DFT results

r2SCAN run on silver at the coincidence-lattice interface of molybdenum (110) with the oxygen-terminated (0001) face of α-quartz SiO2, most stable site, solute coverage 1 atom per 1.19 nm², 17:6 coincidence cell, 4.7° rotation, SiO2 strained -0.9% and -4.3% (remark: an idealized interface, with no sites tried inside the SiO2; the partner has distorted) finished: minimum Ag-Mo distance from the solute = 2.73 Å, minimum Ag-O distance from the solute = 3.07 Å, minimum Ag-Si distance from the solute = 3.37 Å, Bader charge of solute Ag = -0.24 e, Ag solute Voronoi volume = 17.3 Å3